Computed values

## monoclinic ZrO2 (space group P21/c), N on O's site next to Y on Zr's site, charge +1, spin 1/2, on the O site with 3 Zr at a mean 2.09 Å, about C1 symmetry, nucleus: Zr with 7 O at 2.04 to 2.30 Å, 3.14 Å from the atom with the most spin
HSE06 results
remark: the isotropic part is numerically unsure by about 3 MHz; the isotropic part lacks core polarization
isotropic ⁹¹Zr hyperfine coupling a: -16.3 MHz

## HfZrO4 (space group Pc), W on Hf's site next to a vacancy of Zr, polar orthorhombic phase, Hf and Zr in alternate (001) planes, charge -3, spin 1/2, about C1 symmetry, nucleus: Zr with 7 O at 2.04 to 2.25 Å, 3.47 Å from the atom with the most spin
PBEsol on HSE06 geometries results
remark: hardly checked against measurements for such a metal; the isotropic part is numerically unsure by about 3 MHz; the isotropic part lacks core polarization
isotropic ⁹¹Zr hyperfine coupling a: -16.3 MHz